[r²SCAN+rVV10] AgAs2P (I-42d): mass density = 5.37 g/cm^3, decomposition energy (negative if stable) = 173 meV/atom, cohesion energy = 3.05 eV atom⁻¹
[r2SCAN] ordered Cs₁.₅Li₀.₅Sr₃Si₈ (I-42d, tetragonal): formation energy from the elements = -0.2 eV atom⁻¹
[r²SCAN+DMFT at 600 K with a fixed double counting, paramagnetic] HfFeCoH₃ (C2, monoclinic), double counting: fixed, bands: r2scan, kelvin: 600: energy gap from paramagnetic DMFT = 0.0 eV, maximum persistent local moment μ_loc (one Cartesian component, paramagnetic DMFT) = 0.65 Bohr magnetons, maximum instantaneous local moment along a single axis (DMFT) = 1.87 Bohr magnetons
[r2SCAN] SrGa₂Sn₃ (P4₂/mmc, tetragonal): formation energy from the elements = -0.2 eV atom⁻¹
[r²SCAN+U+rVV10] CuFeSc₂O₅ (P-6m2, hexagonal): formation energy from the elements = -2.7 eV atom⁻¹
[r2SCAN] BaCdO2 (Fdd2): mass density = 6.64 g/cm^3, cohesion energy = 4.18 eV atom⁻¹
[HSE06] antifluorite rubidium monoxide: theoretical smallest direct gap = 3.35 eV
[r2SCAN] Sr₂Fe₃O₆Te (I4/mmm, tetragonal): average volume per atom = 20 Å³ per atom
[r2SCAN] Y2HfSi (C2/m): mass density = 6.37 g/cm^3, decomposition energy (negative if stable) = 80 meV/atom, cohesion energy = 5.30 eV atom⁻¹, density of states at the Fermi level = 0.68 per eV per atom
[PBEsol] Ni₃Ga₂As (Pnma, orthorhombic): mass density = 8.23 g/cm^3, decomposition energy (negative if stable) = 32 meV/atom, density of states at the Fermi level = 0.33 per eV per atom
[r²SCAN+rVV10] tin carbide (R-3m, rhombohedral): formation energy from the elements = 0.8 eV atom⁻¹
[r2SCAN] HfTi₂O₆ (Pca2₁, orthorhombic): mass density = 6.41 g/cm^3, decomposition energy (negative if stable) = 13 meV/atom, cohesion energy = 7.11 eV atom⁻¹
[r2SCAN] EuPtTiTe5 (Cmc21) (remark: the magnetic order is undecided): magnetic moment per atom = 0.9 μB/atom
[r2SCAN] FrRb2As (Cmcm): formation energy from the elements = -0.4 eV atom⁻¹
[r2SCAN] K₄BeP₂ (Fdd2, orthorhombic): formation energy from the elements = -0.5 eV atom⁻¹
[r2SCAN] Mg4BeSi5F30 (P1): shear elastic modulus = 46 GPa, modulus of elasticity = 99 GPa